According to harmonic transition-state theory on RPBE//rev-vdW-DF2, the elementary step cyclo[CH(O)CH2CH2CHCHCH]* + O* -> cyclo[CH(O)CH2CHCHCHCH]* + OH* on the Mo(110) surface has a log10 of the forward rate constant in s⁻¹ (200 °C, per site at unit coverages) of -2.4, a log10 of the forward rate constant in s⁻¹ (300 °C, per site at unit coverages) of 0.2, a log10 of the forward rate constant in s⁻¹ (400 °C, per site at unit coverages) of 2.1 and a log10 of the backward rate constant in s⁻¹ (300 °C, per site at unit coverages) of 6.3.

At the harmonic transition-state theory on optB88-vdW//rev-vdW-DF2 level, cyclo[C(CHC)CHCHCHCHCH]* + * → cyclo[C(CC)CHCHCHCHCH]* + H* over Ru(10-15) (remark: the same calculation in rev-vdW-DF2 missed its lab check on barriers) shows a log10 of the forward rate constant in s⁻¹ (200 °C) of 5.1, a log10 of the forward rate constant in s⁻¹ (300 °C) of 6.6, a log10 of the forward rate constant in s⁻¹ (400 °C) of 7.6 and a log10 of the backward rate constant in s⁻¹ (300 °C, per site at unit coverages) of 6.4.